crystal & space group & system & method & calculated band gap [eV] & experiment \\
\hline
(010)-oriented GaPd8Te2 surface & P-1 & 12.0 Å thin film & DFT (r2SCAN) & 0.0 & - \\
(101)-oriented At6Rb2Te surface & I4/m & 20.2 Å thin film & MS1 & 1.4 & - \\
HfSSe & P2_1/m & - & HSE06+D3(BJ) & 1.3 & - \\
(110)-oriented AlCe2Ru2 surface & Cmce & 10.1 Å thin film & hybrid DFT (HSE06) & 0.0 & - \\
(010)-oriented AlCa2Si surface & Amm2 & 15.5 Å thin film & DFT (r2SCAN) & 0.0 & - \\
AuGeLaZn2 & I4mm & - & hybrid DFT (HSE06) & 0.0 & - \\
CoGa2 & Cmcm & - & DFT-PBEsol & 0.0 & - \\
(100)-oriented CaGa4 surface & I4/mmm & 13.0 Å thin film & BEEF-vdW & 0.0 & - \\
GaPd2Sr & Pmmn & - & DFT (LDA) & 0.0 & - \\
InSbSTe2 & Pm & sheet, 1 layer & HSEsol & 0.9 & - \\
(110)-oriented C54-titanium disilicide surface & - & 4.1 Å thin film & hybrid DFT (HSE06) & 0.0 & bulk TiSi2 (face-centred orthorhombic, Fddd): band gap = 0 eV (a metal, no gap) \\
Li2NiIn & F-43m & - & DFT-PBEsol & 0.0 & - \\
(101)-oriented Au4Cu5Pt surface & P4/mmm & 11.0 Å thin film & r2SCAN+rVV10+SOC & 0.0 & - \\
Mg2In4AlZnSn4 & I222 & - & r2SCAN+rVV10 & 0.0 & - \\
AgF12Ta2 & P-1 & nanosheet, layer count 2 & DFT (LDA) & 0.0 & - \\
(001)-oriented zinc(II) oxide surface & Pnma & 13.0 Å thin film & DFT (LDA) & 0.9 & bulk ZnO (hexagonal): band gap = 3.2 eV (300 K, direct) \\
(010)-oriented AuCa2Pt surface & P2_1/m & 6.6 Å thin film & hybrid DFT (HSE06) & 0.0 & - \\
Ga3In3Se4Te2 & Cm & nanosheet, layer count 2 & r2SCAN+D4 & 1.4 & - \\
MgSc4Al5 & P4/mmm & (110) surface, 8.9 Å film & MVS & 0.0 & - \\
MgZr3Rh4 & R-3m & - & DFT (r2SCAN) & 0.0 & - \\
(110)-oriented C2Hf4N3Zr surface & I4mm & 6.8 Å thin film & HISS & 0.0 & - \\
AlY4Zn3 & R-3m & - & hybrid DFT (HSE06) & 0.0 & - \\
MgZnSi2Sb2As2 & C2 & - & DFT-PBEsol & 0.4 & - \\
(10-10)-oriented Ag2LaMg surface & P6_3/mmc & 12.5 Å thin film & DFT (r2SCAN) & 0.0 & - \\